| Formula | Case | Theory | Zn-Cl bond distance (bond that forms during the reaction) [Å] | Mayer bond index of the Zn-Cl bond that the reaction creates |
|---|---|---|---|---|
| the product complex of the gas-phase ligand exchange TiCpCl3 + Zn(C2H5)2 → Ti(C2H5)CpCl2 + Zn(C2H5)Cl | singlet | ωB97X-D3(BJ) | 2.17 | 0.89 |